| crystal | symmetry | system | method | conduction-band deformation potential [eV] |
|---|---|---|---|---|
| MgBe2Se3 | Cc | - | strained cells' levels (r2SCAN, without spin-orbit coupling) | 1.7 |
| Sn2Se3 | Pnma | temperature: 300, bands: hse06, carriers: electrons, doping: 19 | strained cells' levels (r2SCAN, without spin-orbit coupling) | 1.8 |
| InSe | P6<sub>3</sub>mc | temperature: 600, bands: hse06, carriers: electrons, doping: 19 | strained cells' levels (r2SCAN, without spin-orbit coupling) | 3.9 |
| AgGaSeS | Cc | - | strained cells' levels (r2SCAN, without spin-orbit coupling) | 5.8 |
| CsSbS<sub>2</sub> | P2<sub>1</sub>/c | - | strained cells' levels (r2SCAN, without spin-orbit coupling) | 2.4 |
| BiScS3 | R3c | - | strained cells' levels (r2SCAN, without spin-orbit coupling) | 1.4 |
| BaCu<sub>2</sub>GeSe<sub>4</sub> | P3<sub>1</sub>21 | - | strained cells' levels (r2SCAN, without spin-orbit coupling) | 4.8 |
| ZnBeTe<sub>2</sub> | P-4m2 | - | strained cells' levels (r2SCAN, without spin-orbit coupling) | 1.9 |